Calculated properties

Y2GeSiO7 (space group C2/m), -2% uniaxial strain along [100] by DFT-PBEsol → V/N 13.4 Å³ per atom